DFT results

Formula  Space group  Case  Theory  Remark  Result
antiferrodistortive strontium titanium oxide  -  (Sc_Ti + Sc_Ti) complex, charge 0, atom: Sc with 6 O at 2.02 to 2.09 Å, part of the defect  HSE06 ΔSCF on r²SCAN geometries  such values missed their lab check, which had only other elements  core-level Sc 2p binding-energy shift (relative to Sc on Ti's site at charge -1) 0.00 eV
the reaction HfF4* + SiCl3* → HfF3* + SiCl3F* on Si-terminated HfSi(210) (axes b < c < a)  -  -  harmonic transition-state theory on optB88-vdW//rev-vdW-DF2  the same calculation in rev-vdW-DF2 missed its lab check on barriers; further bonds break past the saddle  log10 of the forward rate constant in s⁻¹ (200 °C, per site at unit coverages) -10.2; log10 of the forward rate constant in s⁻¹ (300 °C, per site at unit coverages) -5.9; log10 of the forward rate constant in s⁻¹ (400 °C, per site at unit coverages) -2.9; log10 of the backward rate constant in s⁻¹ (300 °C, per site at unit coverages) 13.1
splitting of surface-bound C₂H₂ into 2 surface-bound CH fragments on aluminum-terminated NiAl(100)  -  -  RPBE//rev-vdW-DF2  not checked against measurements  reaction energy (each species adsorbed separately) -0.23 eV
freestanding (100)-oriented HfO₂ thin film 6 cation layers thick, cut from the ferroelectric orthorhombic Pca2_1 phase  -  polar axis c, 1×2 cell, bare, doped with 1 Ca for Hf and 1 O vacancy per 51 Å² cell, dopants in the middle layers  r²SCAN+rVV10  not checked against measurements; the doped film is only metastable; includes a rearrangement of a face  solution energy (taking up rock-salt CaO and giving off monoclinic HfO2) 1.396 eV per Ca; magnitude of the change on doping in the vacuum-level step 0.53 eV
pristine Mo(110) slab  -  band of the skeletal bend at CH bonded to two C and two Mo (mixed with the bend of CH bonded to two C and two Mo; the higher in wavenumber of 2 such; one mode per cell) at the reacting site before the step C5H5* → C5H4* + H* (earlier: Cp is adsorbed alone), 1.1 nm² cell  DFT-PBEsol  not checked against measurements  infrared intensity (per cell, field normal to the surface) 0.0 km/mol
amorphous indium gallium zinc oxide with an atomic ratio of In:Ga:Zn = 1:3:2  -  O atom (bonded to 2 In, 1 Ga and 1 Zn; to 2 In and 1 Ga without the defect; 3.67 Å from the defect) at an O vacancy (charge 0; the missing O was bonded to 1 In, 1 Ga and 2 Zn; nearest metals In at 1.5 Å, Zn at 1.8 Å, Ga at 2.0 Å, Zn at 2.5 Å and Ga at 3.6 Å)  HSE06 on r²SCAN geometries  such values missed their lab check; a learned potential made the glass  quadrupole coupling C_Q of ¹⁷O 4.05 MHz
monoclinic hafnium dioxide  -  (Ca_Hf + V_O) complex, charge -2, on the O site with 3 Hf at 2.04 to 2.14 Å, atom: Hf with 6 O at 2.06 to 2.40 Å, 1.9 Å from the defect  r²SCAN ΔSCF  such values missed their lab check, which had only other elements; the frozen core may make Hf's shifts 10 to 20% too large  core-level Hf 4f binding-energy shift (relative to the perfect crystal) -1.07 eV; initial-state part of the Hf 4f shift (relative to the perfect crystal) -0.60 eV; final-state (screening) part of the Hf 4f shift (relative to the perfect crystal) -0.47 eV
titanium trialuminide (TiAl₃)  #139  I bound to the Al vacancy, the lowest of the inequivalent Al sites, I next to 4 Ti and 8 Al, including the vacancy's formation, I taken from HI with release of H2, removed Al referred to the pure element  DFT-r2SCAN  not checked against measurements  solution energy (without zero-point energy) 2.33 eV; solution energy (with zero-point energy) 2.34 eV